First-principles data

Formula; Space group; System; experimental value; Method; Calculated energy gap [eV]
TaN (tantalum nitride); No. 187; (112̄0) slab, slab thickness = 5.8 Å; bulk TaN (ε, hexagonal B35): band gap = 0 eV (a metal, no gap); LDA (VWN); 0.00
magnesium aluminate spinel; -; -; -; HSE06+D3(BJ); 7.03